Co2 Rb1 Se2 (I4/mmm, no. 139)
functional: PET-OMat-S (machine-learned potential)
V/N: 21.2 Å3/atom

Al1 Hf1 Pd2 (P6<sub>3</sub>/mmc, no. 194)
functional: PET-OMAD-S (machine-learned potential)
V/N: 16.5 Å3/atom

Cu2 Ni5 Ti1 (I4/mmm, no. 139)
functional: GGA-PBEsol
V/N: 11.0 Å3/atom

C1 Cl2 La2 (P-3m1, no. 164)
functional: HSE06+D3(BJ)
V/N: 24.9 Å3/atom

Ba1 Ga6 (Cmcm, no. 63)
functional: HSE
V/N: 22.3 Å3/atom

ordered Sc<sub>0.4</sub>In<sub>0.4</sub>Ga<sub>0.2</sub>N (R-3m, no. 166)
functional: HSE
V/N: 11.4 Å3/atom

Ag1 Cr1 Zr2 (P4/mmm, no. 123)
functional: GGA-PBEsol
V/N: 17.9 Å3/atom

CoNiZrSi2 (F222)
functional: HSE
V/N: 13.3 Å3/atom

MgIn2SiN4 (I-42m), +1.6% biaxial strain in the (001) plane
functional: HSE
V/N: 13.0 Å3/atom

ordered AlAs<sub>0.875</sub>Sb<sub>0.125</sub> (R3, no. 146)
functional: r²SCAN
V/N: 21.8 Å3/atom

Ba1 Cu1 S3 Y1 (Cmcm, no. 63)
functional: MACE-MPA-0 (machine-learned potential)
V/N: 23.4 Å3/atom

Na3TeF (Pm-3m)
functional: r²SCAN
V/N: 20.2 Å3/atom